{"compound": "BiAuRa(10-12) slab", "space_group": "#194", "method": "r2SCAN+rVV10", "surface energy γ [J/m2]": 0.71}
{"compound": "Sc2O3", "space_group": "P-3m1", "method": "DFT (r2SCAN)", "formation energy per atom [eV atom⁻¹]": -3.73, "experiment": "Sc2O3 (Ia-3): formation enthalpy -455.4 kcal/mol, or -3.95 eV/atom (298 K)"}